crystal; space group; case; functional; ΔEf [eV/atom]; observed
yttrium silicide (Y7Si3); P6_3mc; -; DFT (r2SCAN); -0.60; -
gallium hafnium oxide (Ga2HfO3); P2_1/c; -; DFT (r2SCAN); -2.43; -
platinum aluminum selenide (Pt3Al2Se6); Pnnm; no spin; r2SCAN+rVV10; -0.68; -
tungsten zinc arsenide (WZn3As4); P1; -; r2SCAN+rVV10; -0.07; -
(H3O)Fe2O(AsF6)3F2; C2/m; -; r2SCAN+U+rVV10; -2.13; -
CuMnInO4; P2/m; -; r2SCAN+U; -1.61; -
zirconium tungsten telluride (ZrWTe4); C2/m; no spin; r2SCAN+rVV10; -0.52; -
Cu3NiO6; R3; -; r2SCAN+U; -0.71; -
lutetium nickel oxide (Lu2NiO4); P-1; -; r2SCAN+U; -3.08; -
barium copper gallium phosphide (BaCuGaP2); Cccm; -; DFT (r2SCAN); -0.73; -
strontium calcium silver fluoride (SrCaAgF5); Pnma; -; DFT (r2SCAN); -3.41; -
yttrium scandium silicide (Y3ScSi3); P2_1/c; -; DFT (r2SCAN); -0.84; -
PtGe2; Pnnm; no spin; DFT (r2SCAN); -0.32; -
BaYCuFeO5; P4mm; -; DFT (r2SCAN); -2.44; -
Ga2SiN3; P31m; -; DFT (r2SCAN); -0.71; -
BeSO4; I-4; -; DFT (r2SCAN); -1.98; formation enthalpy -1200.8 kJ/mol (tetragonal, 298 K)
manganese iron boride (MnFe2B4); Immm; -; DFT (r2SCAN); -0.28; -
BiSb2Se5; C2/m; -; r2SCAN+rVV10; -0.29; -
strontium tantalum phosphide (Sr2TaP2); Ibam; -; DFT (r2SCAN); -0.92; -
Cr-Ag-Al compound CrAgAl2; Fm-3m; -; DFT (r2SCAN); -0.01; -
Cr-Mn-Ir-Pt compound Cr2Mn2Ir3Pt; P-4m2; -; DFT (r2SCAN); -0.38; -
cesium iron selenide (CsFeSe2); C2/c; -; DFT (r2SCAN); -0.92; -
ScTi4Al15; I4/m; -; DFT (r2SCAN); -0.41; -
BaHfTe2; R-3; -; DFT (r2SCAN); -1.27; -